When an O atom (neighbours Ga at 1.83 Å (which has 5 O), Ga at 1.92 Å (5 O), Ga at 1.93 Å (5 O); 2.35 Å from the defect) at interstitial H (charge -1; as H on metal; nearest metals Ga at 1.6 Å, Ga at 2.0 Å, Ga at 2.7 Å, Ga at 2.9 Å and Ga at 2.9 Å) in non-crystalline Ga2O3 is calculated with HSE06 ΔSCF on r2SCAN geometries (remark: not checked against measurements; a learned potential made the glass; usually not the lowest form at this charge; without the cell's charged background, about 0.2 eV higher per unit of positive charge), the O 1s core-level binding energy shift relative to the O average in the defect-free film is -0.76 eV.